Computed values

1. orthorhombic magnesium zinc telluride (MgZn₂Te₃) (Cmc2₁, No. 36), neutral Zn antisite on the Mg site (Zn_Mg), vs. pure elements, 24 atoms/cell: HSE06 ΔEf 0.86 eV
2. orthorhombic Si₄CGe₃ (Pmm2, No. 25), neutral Ge vacancy (V_Ge) (site 1 of 2), vs. pure elements, 32 atoms/cell: PET-MAD-S 1.6 (machine-learned potential) ΔEf 2.33 eV
3. tetragonal Ba-Ag-Al-Sn compound Ba₂Ag₃Al₄Sn (P4̄m2, No. 115), neutral Ba vacancy (V_Ba), vs. pure elements, 30 atoms/cell: SevenNet-l3i5 (machine-learned potential) ΔEf 2.69 eV
4. tetragonal Ti-W-Rh-Co compound TiWRh₃Co₃ (P4̄m2, No. 115), neutral Co vacancy (V_Co) (next to 4 Co, 4 Rh and 4 W), vs. pure elements, 32 atoms/cell: HSE06 (remark: doubtful: it includes the strain energy of another functional's geometry) ΔEf 1.94 eV
5. cubic Sc-Pt compound ScPt₇ (Fm3̄m, No. 225), neutral Pt vacancy (V_Pt) (next to 12 Pt), 32-site supercell, μ_Sc at the Sc-rich limit: AM05 (remark: doubtful: it includes the strain energy of another functional's geometry) ΔEf 1.62 eV
6. monoclinic Pb₄SSeTe₂ (P2/m, No. 10), neutral Pb vacancy (V_Pb) (next to 1 S, 2 Se and 3 Te), vs. pure elements, 32 atoms/cell: HSE06 (remark: doubtful: it includes the strain energy of another functional's geometry) ΔEf 2.68 eV
7. hexagonal vanadium gold aluminum carbide (V₄AuAlC₂) (P6̄m2, No. 187), neutral Au antisite on the Al site (Au_Al), vs. pure elements, 32 atoms/cell: r2SCAN ΔEf 0.42 eV
8. trigonal niobium silicide (Nb₁₀Si₇) (P3̄1m, No. 162), neutral interstitial Nb (Nbᵢ), 34-site supercell, μ_Nb at the Nb-rich limit: PET-OMat-S (machine-learned potential) ΔEf 2.81 eV